Computed values

Q: What does r²SCAN+U give for the (110) CoKCs$_{2}$F$_{6}$ surface (Immm) (a half-occupied layer of Cs termination above F)?
A: The outward relaxation of surface Cs atoms relative to the slab center is -0.32 Å.

Q: What does r²SCAN give for the (010) IrSrO$_{4}$ surface (C2/c) (SrO$_{2}$ termination above Ir)?
A: The outward relaxation of surface Sr atoms relative to the slab center is -0.21 Å and the outward relaxation of surface O atoms relative to the slab center is -0.02 Å.